DFT results

(010) SrMgZn2F8 surface (No. 65), slab thickness = 10.6 Å / WC / conduction band minimum below the vacuum level 2.92 eV